Computed values

At the r2SCAN+rVV10 level, Gd-doped antipolar orthorhombic Pbca Hf0.25Zr0.75O2 with 12.5% Gd on the cation sites and 3.12% charge-compensating O vacancies on the O sites (zero pressure, one Zr21Hf7Gd4O62 SQS) shows a mean Gd charge state from Bader partitioning, positive for electron loss of 2.21 e, a mean Zr charge state from Bader partitioning, positive for electron loss of 2.68 e, a mean Hf charge state from Bader partitioning, positive for electron loss of 2.72 e and a mean O charge state from Bader partitioning, positive for electron loss of -1.36 e.